Task: estimate the RPBE on rescaled r²SCAN geometries result for a freestanding 1.2-nm-thick (10-10)-oriented thin film of Al3Ir [P6_3/mmc] (10 atomic layers, both faces Al-terminated, 300 K, current along [1-210]) (remark: not checked against measurements; partly reconstructed from the ideal cut).
Answer: ballistic electrical conductance per unit width with a rigid -0.2 eV shift of the Fermi level 5.42 G₀/nm, ballistic electrical conductance per unit width with a rigid -0.1 eV shift of the Fermi level 5.47 G₀/nm, ballistic electrical conductance per unit width with a rigid +0.1 eV shift of the Fermi level 5.74 G₀/nm and ballistic electrical conductance per unit width with a rigid +0.2 eV shift of the Fermi level 5.39 G₀/nm

Q: What does DFT-PBEsol give for FE-phase ZrO2 (Pca21) with [Al] = 12.5% of cation sites, compensating [V_O] = 3.12% of O sites and the dopants filling consecutive cation c-planes one by one (stress-free, Zr28Al4O62 cell, single domain, axis 1 the long one and 3 along the polarization as counted from fluorite) (remark: not checked against measurements; uncertain, as one strain is very soft)?
A: The piezoelectric strain constant d33 is -1.8 pm/V, the piezoelectric strain constant d31 is -3.8 pm/V, the piezoelectric strain constant d32 is -2.6 pm/V, the piezoelectric strain constant d15 is -6.7 pm/V and the piezoelectric strain constant d24 is 20.3 pm/V.

Q: What does optB88-vdW//rev-vdW-DF2 give for the reaction AlH(CH3)2* → Al(CH3)2* + H* on Al-terminated γ-TiAl(110) precovered with 17.5 Al per nm² (1.37 nm² cell) (remark: the same calculation in rev-vdW-DF2 missed its lab check on clean surfaces' barriers)?
A: The apparent activation energy relative to the gas-phase reactant is -0.88 eV and the ΔΔE_TS (covered − clean, each vs. gas phase) is 0.57 eV.

Q: What does DFT-HSE06 give for Pca2₁ HfO2 with Sc on 6.25% and P on 6.25% of the cation sites (stress-free, one quasi-random Hf28Sc2P2O64 cell) (remark: not checked against measurements; uncertain, as one strain is very soft)?
A: The VRH bulk modulus is 158 GPa and the modulus of rigidity (Hill average) is 69 GPa.

Q: What does r²SCAN on a learned potential's geometries give for a single Cl atom inserted into amorphous Ru70Ta30 (mean over cells) (remark: an unconverged hop may be higher; a learned potential made the glass)?
A: The mean jump distance along the easiest infinite diffusion path is 1.3 Å.

Task: estimate the ωB97M-V//r²SCAN+rVV10 result for the reaction Sn* + 4 F* + PEt3(g) → Sn vacancy + SnF4(PEt3)(g) at a top Sn atom (originally bonded to 5 O and 1 F) on fluorinated (110) surface of rutile SnO2 bearing 9.3 F atoms per nm² (1.29 nm² cell) (remark: not checked against measurements; sensitive to the slab's thickness).
Answer: energy change of the overall reaction per etched atom 4.45 eV

Q: What does binary-encounter-Bethe (BEB) theory on Hartree-Fock orbitals with an ωB97M-V threshold give for gaseous B(OEt)2 (name: diethoxoboron) (remark: this method missed its lab check)?
A: The maximum total ionisation cross section by electron impact is 14.9 Å².

Task: estimate the B3LYP-D4/C-PCM result for the intermediate in the aqueous oxidation of the Si-Si bond of SiH2F-SiH3 (a cluster model of silicon) by H2O2 with NH3 (3 further explicit waters, etchant at 1 mol/L, its parts already together, multistep oxidation; at this point: adduct).
Answer: length of the Si–Si bond to the leaving group 2.370 Å, new Si–O bond length 1.875 Å and entering group–reaction centre–leaving group bond angle 86 °